Calculations on a surface Al atom (bonded to 5 O; 2.4 Å below the adsorbate-free surface's top heavy atom) beside intact adsorbed PH3 on bare, unpassivated amorphous Al2O3 (adsorbate coverage of 0.90 per nm²) with HSE06 ΔSCF on r2SCAN+rVV10 geometries (remark: its lab check passed, but had no case like this; one small patch, and a learned potential made the glass) yield an EB(Al 2p3/2) − EB(substrate Al 2p3/2) of 0.26 eV.
With rev-vdW-DF2//r2SCAN+rVV10, we obtain for the reaction WF6 → WF5* + F* (dissociative adsorption) on Ti(0001) clean surface (lateral cell area of 1.19 nm²) (remark: not checked against measurements; its electronic state is in doubt; may bind too weakly, as it quenches the slab's magnetism in r2SCAN+rVV10; r2SCAN+rVV10's magnetism here may be an artefact) an E_ads before reaction (negative = bound) of -2.41 eV.
Calculations on the displacement of one H2O from [Co(C2H3O2)2(H2O)4] by C2H3O2⁻ to yield [Co(C2H3O2)3(H2O)3]⁻ in water (ligand, in any protonation state: acetate) with PBE0-D3(BJ)/SMD//B3LYP-D4 with no outer waters (remark: the same calculation in ωB97M-V/SMD missed its lab check; the method's mean absolute error on like measurements is 10.0 log units) yield a log stability constant (log₁₀ K) at 25 °C of 4.5.
With HSE06, we obtain for Ag at the Ga position (Ag_Ga) in gallium antimonide (GaSb) a d_min(Ag–Sb), q = 0 of 2.63 Å, an Ag dopant offset from the lattice site at q = 0 of 0.06 Å, a d_min(Ag–Sb), q = -1 of 2.63 Å and an Ag dopant offset from the lattice site at q = -1 of 0.02 Å.
With rev-vdW-DF2, we obtain for the reaction Si2H6* → 2 SiH3* on Si-terminated tetragonal MoSi2(112) precovered with 4.8 Cl per nm² (1.24 nm² cell) (remark: the surface itself rearranges; the layer rearranges into a higher form than its reference, and a lower one may exist; DFT didn't follow the whole path; further bonds break past the saddle) a Si–Si distance at the transition state (breaking bond) of 2.62 Å, a rigid-slab imaginary frequency at the first-order saddle point, given as a positive number of 146 1/cm, a q_ads(TS), net Bader charge of -0.15 e and a ZPE(TS) − ZPE(reactant state) of -0.09 eV.
With HSE06 ΔSCF on r2SCAN+rVV10 geometries, we obtain for a C atom (in C6H16O4V; bonded to H, O and 2 C; one of 2 alike) of the adsorbed product of the step O-VO(OiPr)2* + H2O → O-V(OH)2(OiPr)2* (earlier: VO(OiPr)3 binds at O-H and loses OiPr as iPrOH) on (101) surface of α-cristobalite SiO2 with a single-silanol density of 4.9 nm⁻² (adsorbate coverage of 0.61 per nm²) (remark: its lab check passed, but had no case like this; the product may have lower forms) a C 1s core-level binding energy (CLBE, from the surface's pre-adsorption vacuum level, aligned to one measured peak) of 292.11 eV.
Calculations on vanadium at the Y position in rhombohedral yttrium oxyfluoride (space group R-3m) with DD-RSH-CAM (remark: this method missed its lab check on levels) yield an E_ZPL (electron capture, initial charge +1) of 4.79 eV, a lattice reorganization energy λ (e⁻ capture, initial q = +1) of 1.81 eV, a mean phonon energy ħω for electron capture at q = +1 of 84 meV, a lower limit of the Huang-Rhys parameter for electron capture at q = +1 of 21.6, a classical electron capture barrier for charge state +1 of 1.22 eV and a vertical emission energy for radiative electron capture by the +1 state of 2.98 eV.
With r2SCAN-D4/SMD//B3LYP-D4, we obtain for the aqueous cleavage of the Si-O bond of Si(CH3)F2-OSiH3 (a cluster model of a low-k organosilicate) by water (3 further explicit waters, in pure water, associative path) (remark: this method missed its lab check) a Gibbs free energy of association of the separated reactants into the reactant complex at 25 °C of 20.7 kJ/mol, a Gibbs free energy of the first transition state (Si-O bond formation) relative to the separated reactants at 25 °C of 45.3 kJ/mol, a ΔG(separated reactants → intermediate adduct) at 25 °C of 41.4 kJ/mol, a Gibbs energy change from the separated reactants to transition state 2 (Si–O bond scission accompanied by 3 hydrogen transfers) at 25 °C of 60.4 kJ/mol and a Gibbs free energy of the product complex relative to the separated reactants at 25 °C of 23.2 kJ/mol.
With harmonic transition-state theory on rev-vdW-DF2, we obtain for the dissociation of adsorbed HCOOH into adsorbed COOH and H on Ru(0001) with 1.3 preadsorbed Cp ligands per nm² (lateral cell area: 1.59 nm²) (remark: this method missed its lab check on clean surfaces' barriers; any barrier to entering the layer is left out) a log10 of the reactive sticking coefficient at 300 °C, neglecting site blocking by the layer of 0.0.
Calculations on an adlayer of CH on Ir(100) (1.19 nm² cell) with RPBE//rev-vdW-DF2 (remark: the surface itself rearranges; a forced packing, past saturation) yield an average formation energy per adsorbate at a coverage of 14.3 nm⁻², relative to gas-phase CH4 and H2 of 1.75 eV.
Calculations on a free-standing 0.61 nm diameter [100] nanowire of Ru2Si (space group Pnma) (12 atoms per repeat, as Ru8Si4) with PBEsol on rescaled r2SCAN geometries (remark: this method missed its lab check on elements' work functions) yield an electron work function of 4.64 eV.
With HSE06 on r2SCAN geometries, we obtain for an O atom (bonded to 4 Zn; 3.71 Å from the defect) at interstitial H (charge +1; as a hydroxyl; nearest metals Zn at 2.5 Å, Zn at 2.6 Å, Zn at 2.6 Å, Zn at 2.7 Å and Zn at 2.7 Å) in amorphous oxide of Ga and Zn in the atomic ratio 1:5 (remark: such values missed their lab check; a learned potential made the glass; includes a lasting rearrangement of the glass; the sign means little, as η is near 1) a ¹⁷O quadrupolar coupling constant C_Q of -1.57 MHz.
With r²SCAN, we obtain for an O atom (bonded to 2 Ga and 1 Zn; to 3 Ga and 1 Zn without the defect; 2.42 Å from the defect) at an O vacancy (charge +2; the missing O was bonded to 3 Ga and 1 Zn; nearest metals Ga at 2.1 Å, Ga at 2.3 Å, Ga at 2.3 Å, Zn at 2.4 Å and Ga at 3.0 Å) in amorphous In-Ga-Zn-O (In:Ga:Zn = 1:3:2) (remark: not checked against measurements; a learned potential made the glass; without the cell's charged background, about 0.2 eV higher per unit of positive charge; with the core hole its sign may differ) an initial-state O 1s core-level binding energy shift relative to the O average in the defect-free film of 0.27 eV and an O 1s binding energy shift in the initial-state approximation, relative to the same atom without the defect of 0.32 eV.
Calculations on an O atom (bonded to 3 In and 1 Ga; 3.70 Å from the defect) at an O vacancy (charge 0; the missing O was bonded to 3 In and 1 Ga; nearest metals In at 1.6 Å, In at 2.0 Å, Ga at 2.4 Å, In at 2.4 Å and In at 3.7 Å) in amorphous oxide of In and Ga in the atomic ratio 1:1 with r²SCAN (remark: not checked against measurements; a learned potential made the glass; with the core hole its sign may differ) yield an initial-state O 1s core-level binding energy shift relative to the O average in the defect-free film of 0.19 eV and an O 1s binding energy shift in the initial-state approximation, relative to the same atom without the defect of -0.17 eV.
With r2SCAN+rVV10, we obtain for HCOOH adsorbed on fluorinated β-Ga2O3(010), with 2.9 terminal F and 8.7 bridging F per nm² (coverage 0.73 per nm², intact) (remark: not checked against measurements; the surface is metastable, as it has a lower form) an adsorption energy, defined as E(adsorbate/surface) − E(surface) − E(free adsorbate) of -1.68 eV.
Calculations on the H-Ge pair (H_i–Ge_Y) in cubic yttrium oxide (space group Ia-3) (charge -1, spin 1/2, on the Y site with 6 O at a mean 2.28 Å, about C1 symmetry, nucleus: O with 3 Y at 2.17 to 2.24 Å, 3.18 Å from the atom with the most spin) with r2SCAN on HSE06 geometries (remark: this charge is never the stable one; in a test radical the isotropic part was over 25% off the all-electron value) yield an isotropic part of the ¹⁷O hyperfine tensor of -11.1 MHz and an electron–nuclear dipolar coupling constant T for ¹⁷O (A∥ = A_iso + 2T) of -3.00 MHz.
Calculations on As at the Y position (As_Y) in YAG (YAG) with r²SCAN yield a Q_Bader(As), q = -2 of 0.68 e.
With r²SCAN, we obtain for Zr at the Σ13 (510)[001] symmetric tilt grain boundary in bcc Mo (substituting for Mo 1.3 Å from the boundary plane, one solute atom per 0.76 nm²) (remark: this method missed its lab check) an E_seg relative to a substitutional site in bulk Mo (negative if bound) of 0.04 eV.
With r²SCAN, we obtain for an O atom (of a hydroxyl; neighbours In at 2.16 Å (which has 6 O), In at 2.32 Å (6 O), In at 2.48 Å (6 O); H at 0.983 Å; 0.98 Å from the defect) at interstitial H (charge -1; as a hydroxyl; nearest metals In at 2.5 Å, In at 2.5 Å, Zn at 2.5 Å, In at 2.8 Å and In at 3.0 Å) in amorphous In-Ga-Zn-O (In:Ga:Zn = 4:1:1) (remark: not checked against measurements; a learned potential made the glass; metals trap two of the electrons, and in HSE06 such forms are almost never as stable as charge +1; includes a lasting rearrangement of the glass; without the cell's charged background, about 0.2 eV higher per unit of positive charge; with the core hole its sign may differ) an initial-state O 1s core-level binding energy shift relative to the O average in the defect-free film of 0.65 eV and an O 1s binding energy shift in the initial-state approximation, relative to the same atom without the defect of 1.32 eV.
Calculations on gaseous Ga(dmae) (name: (2-dimethylaminoethoxo)gallium) with G0W0@ωB97X-D3(BJ)//ωB97X-D3(BJ) (remark: not checked against measurements) yield a binding energy of the occupied level numbered 14 from the HOMO, degenerate sets counted once of 21.2 eV, a binding energy of the occupied level numbered 15 from the HOMO, degenerate sets counted once of 23.7 eV, a binding energy of the occupied level numbered 16 from the HOMO, degenerate sets counted once of 24.0 eV, a binding energy of the occupied level numbered 17 from the HOMO, degenerate sets counted once of 24.5 eV, a binding energy of the occupied level numbered 18 from the HOMO, degenerate sets counted once of 24.8 eV and a binding energy of the occupied level numbered 19 from the HOMO, degenerate sets counted once of 28.9 eV.
Calculations on Rh at the C position (Rh_C) in cubic titanium carbide (TiC) (space group Fm-3m) with r²SCAN yield a Rh Bader charge of -0.90 e, a μ(Rh) of 0 μB, an Ω_rel of 14.8 Å^3, a shortest Rh-Ti interatomic distance of 2.21 Å and a shortest Rh-C interatomic distance of 2.43 Å.
With rev-vdW-DF2, we obtain for the reaction Co(CO)3(NO)* → Co(CO)2(NO)* + CO* on Co/Si-terminated CoSi(100) precovered with 5.1 CH3 per nm² (1.17 nm² cell) (remark: the barrier may be too high, as the path starts above the reactants' lowest state; the layer rearranges into a higher form than its reference, and a lower one may exist) a Co–C distance in the transition state, breaking bond of 2.23 Å, a rigid-slab imaginary frequency at the first-order saddle point, given as a positive number of 85 1/cm, a q_ads(TS), net Bader charge of -1.81 e and a ZPE(TS) − ZPE(reactant state) of -0.03 eV.
With LAK on r2SCAN geometries, we obtain for an O atom (bonded to 2 Ga and 1 Zn at 1.85 to 1.96 Å) in amorphous oxide of Ga and Zn in the atomic ratio 2:1 (defect-free, melt-quenched sample 4) (remark: such values missed their lab check; a learned potential made the glass) a ¹⁷O quadrupolar coupling constant C_Q of 4.73 MHz.
Calculations on the reaction Ni(iPr-dad)* → Ni* + iPr-dad* on Al-terminated NiAl(100) (iPr-dad: 1,4-diisopropyl-1,4-diazabutadiene) with optB88-vdW//rev-vdW-DF2 (remark: this method puts whole depositions too far uphill) yield an energy change of the surface reaction, each species adsorbed on its own of -0.47 eV.